## rhodonite (CaMn4Si5O15)
r²SCAN+U shifted to the HSE06 gap results
RI at 589 nm (vibration direction 32° from a): 1.71
refractive index at 589 nm at 24° to the c axis: 1.72
index of refraction at 589 nm along a principal axis tilted 52° from b: 1.72

## YTi2TaO8 (C2/m)
r²SCAN results
electron effective mass m*: 1.60 m_e